First-principles data

[r2SCAN+rVV10] SrThP2S8 (space group P4_2/mbc, #135): elastic stiffness constant C11 = 49.4 GPa, elastic stiffness constant C12 = 21.3 GPa, elastic stiffness constant C13 = 23.9 GPa, elastic stiffness constant C33 = 82.1 GPa, elastic stiffness constant C44 = 17.8 GPa, elastic stiffness constant C66 = 14.5 GPa
[r2SCAN] Zr3Rh4Si4 (space group Immm, #71): elastic stiffness constant C11 = 275 GPa, elastic stiffness constant C12 = 152 GPa, elastic stiffness constant C13 = 152 GPa, elastic stiffness constant C22 = 321 GPa, elastic stiffness constant C23 = 115 GPa, elastic stiffness constant C33 = 351 GPa
[r2SCAN+rVV10] C25H35NO4 (space group P1, #1): elastic stiffness constant C11 = 15.7 GPa, elastic stiffness constant C12 = 6.9 GPa, elastic stiffness constant C13 = 10.4 GPa, elastic stiffness constant C22 = 18.1 GPa, elastic stiffness constant C23 = 3.3 GPa, elastic stiffness constant C33 = 16.5 GPa
[r2SCAN] LaMgCuP2 (space group P3m1, #156): elastic stiffness constant C11 = 149 GPa, elastic stiffness constant C12 = 43.0 GPa, elastic stiffness constant C13 = 51.4 GPa, elastic stiffness constant C33 = 132 GPa, elastic stiffness constant C44 = 43.0 GPa, elastic stiffness constant C14 = 5.1 GPa
[r2SCAN] YbPtGe (space group Pnma): elastic stiffness constant C11 = 143 GPa, elastic stiffness constant C12 = 71.2 GPa, elastic stiffness constant C13 = 76.6 GPa, elastic stiffness constant C22 = 208 GPa, elastic stiffness constant C23 = 110 GPa, elastic stiffness constant C33 = 191 GPa
[r2SCAN] AgSCN (space group C2/c, #15): elastic stiffness constant C46 = 7.5 GPa
[r2SCAN] Zr6NiBi2 (space group P-62m, #189): elastic stiffness constant C11 = 192 GPa, elastic stiffness constant C12 = 78.9 GPa, elastic stiffness constant C13 = 78.1 GPa, elastic stiffness constant C33 = 159 GPa, elastic stiffness constant C44 = 73.9 GPa
[r2SCAN] HfTa2C3 (space group Immm, #71): elastic stiffness constant C11 = 594 GPa, elastic stiffness constant C12 = 126 GPa, elastic stiffness constant C13 = 204 GPa, elastic stiffness constant C22 = 680 GPa, elastic stiffness constant C23 = 126 GPa, elastic stiffness constant C33 = 595 GPa
[r2SCAN+U] CoAu2F8 (space group P2_1/c, #14): elastic stiffness constant C44 = 16.8 GPa, elastic stiffness constant C55 = 31.5 GPa, elastic stiffness constant C66 = 8.5 GPa, elastic stiffness constant C15 = -3.4 GPa, elastic stiffness constant C25 = -1.5 GPa, elastic stiffness constant C35 = 9.7 GPa
[r2SCAN] La8PdAg2 (space group C2/m, #12): elastic stiffness constant C46 = 1.7 GPa
[r2SCAN] Bi4Nb2O11 (space group P-1, #2): elastic stiffness constant C44 = 27.8 GPa, elastic stiffness constant C55 = 36.7 GPa, elastic stiffness constant C66 = 59.4 GPa, elastic stiffness constant C14 = -3.8 GPa, elastic stiffness constant C15 = -12.9 GPa, elastic stiffness constant C16 = -1.0 GPa
[r2SCAN] PdAu4Zn (space group C2/m): elastic stiffness constant C44 = 28.8 GPa, elastic stiffness constant C55 = 23.4 GPa, elastic stiffness constant C66 = 31.3 GPa, elastic stiffness constant C15 = 13.5 GPa, elastic stiffness constant C25 = -10.9 GPa, elastic stiffness constant C35 = 1.7 GPa